Calculated properties

PbSe(110) [Fm-3m]/Si(110) [Fd-3m] junction, lattice match 2 by r²SCAN+rVV10 with HSE06 band edges -> valence band discontinuity ΔE_v (positive if higher in PbSe) -0.0805 eV, conduction band discontinuity ΔE_c (positive if higher in PbSe) -0.886 eV
Fm-3m ScN(100) on I41/a ZrGeO4(001) by r²SCAN+rVV10 with HSE06 band edges -> valence band discontinuity ΔE_v (positive if higher in ScN) 3.82 eV, conduction band discontinuity ΔE_c (positive if higher in ScN) -1.08 eV
NdOCl(001) [P4/nmm]/BaSnO3(100) [Pm-3m] junction by r²SCAN+rVV10 with HSE06 band edges (remark: 4f levels left out) -> valence band discontinuity ΔE_v (positive if higher in NdOCl) -2.01 eV, conduction band discontinuity ΔE_c (positive if higher in NdOCl) 1.34 eV
FeP2(010) [Pnnm]/BeTe(110) [F-43m] junction, lattice match 2 by r²SCAN+rVV10 with HSE06 band edges -> valence band discontinuity ΔE_v (positive if higher in FeP2) -0.303 eV, conduction band discontinuity ΔE_c (positive if higher in FeP2) -1.07 eV
AgInO2(01-12) [R-3m]/HfSe2(0001) [P-3m1] junction by r²SCAN+rVV10 with HSE06 band edges -> valence band discontinuity ΔE_v (positive if higher in AgInO2) -0.137 eV, conduction band discontinuity ΔE_c (positive if higher in AgInO2) 0.482 eV
SrWO4(001) [I41/a]/Si3Ge(110) [P-4m2] [diamond structure (100)] junction by r²SCAN+rVV10 with HSE06 band edges -> valence band discontinuity ΔE_v (positive if higher in SrWO4) -4.78 eV, conduction band discontinuity ΔE_c (positive if higher in SrWO4) 0.342 eV
Im-3 IrP3(110) on P-4m2 InGaSb2(100) [zincblende (110)] by r²SCAN+rVV10 with HSE06 band edges -> valence band discontinuity ΔE_v (positive if higher in IrP3) 0.417 eV, conduction band discontinuity ΔE_c (positive if higher in IrP3) 1.00 eV
SnF4(001) [I4/mmm]/Bi2O2Se(103) [I4/mmm] junction by r²SCAN+rVV10 with HSE06 band edges -> valence band discontinuity ΔE_v (positive if higher in SnF4) -5.20 eV, conduction band discontinuity ΔE_c (positive if higher in SnF4) -0.607 eV
I-42m Cu2HgSiTe4(001) on C2/c Li3TaO4(001) by r²SCAN+rVV10 with HSE06 band edges -> valence band discontinuity ΔE_v (positive if higher in Cu2HgSiTe4) 3.21 eV, conduction band discontinuity ΔE_c (positive if higher in Cu2HgSiTe4) -2.26 eV
MoSe2(0001) [P63/mmc]/Ta3N5(110) [Cmcm] junction by r²SCAN+rVV10 with HSE06 band edges -> valence band discontinuity ΔE_v (positive if higher in MoSe2) 0.420 eV, conduction band discontinuity ΔE_c (positive if higher in MoSe2) -0.414 eV
Cu2O(110) [Pn-3m]/ZnTe(110) [F-43m] junction by r²SCAN+rVV10 with HSE06 band edges -> valence band discontinuity ΔE_v (positive if higher in Cu2O) 0.0200 eV, conduction band discontinuity ΔE_c (positive if higher in Cu2O) -0.0619 eV
P-3m1 SrZn2As2(0001) on R-3m Bi2Se3(0001) by r²SCAN+rVV10 with HSE06 band edges -> valence band discontinuity ΔE_v (positive if higher in SrZn2As2) 1.13 eV, conduction band discontinuity ΔE_c (positive if higher in SrZn2As2) 2.00 eV